- SnSi5Ge6 in Pmm2: PBE0@PBE (remark: doubtful: the step to a band edge, which was taken from another method's bands, may not hold here) theoretical E_g^dir 1.448 eV